DFT results

Formula, Space group, Theory, Absorptive part of the interband relative permittivity at 0.5 eV, Absorptive part of the interband relative permittivity at 0.75 eV, Absorptive part of the interband relative permittivity at 1 eV, Absorptive part of the interband relative permittivity at 1.25 eV, Absorptive part of the interband relative permittivity at 1.5 eV, Absorptive part of the interband relative permittivity at 2 eV
Ta5NbRu4, #12, DFT (r2SCAN), 83, 46, 41, 41, 39, 32